First-principles data

The reaction [C5H7O2]* + MoCl5 → Cl* + [C5H7O2]MoCl4* at a full inhibitor layer of acetylacetone (enol) (bound by Hacac + OH* → C5H7O2* + H2O; 2.0 per nm²) on amorphous TiO2 film surface with an areal OH density of 4.1/nm² (1.46 nm² cell, gas at 10 Pa) was studied in transition-state theory on HSE06-D3(BJ)//r²SCAN+rVV10 (remark: not checked against measurements; from a constrained structure, not a true saddle; one patch of a glass that a learned potential made; the constraint may raise the top; with estimated vibrations), where its log10 of the rate constant from the adsorbed state in s⁻¹ at 400 °C equals 9.3.